Calculated properties

Q: What does BLYP give for a (100) film of GaAlO3 (about 12 Å thick (on the ordered crystal's own axes), with In for the outermost Al)?
A: The ionization potential (IP) is 6.5 eV.

Q: What does PBEsol give for a (100)-oriented surface of rutile VO$_{2}$ (11.3 Å film)?
A: The work function is 5.8 eV.
Experimentally, VO2 (P21/c) has a work function of 4.81 eV.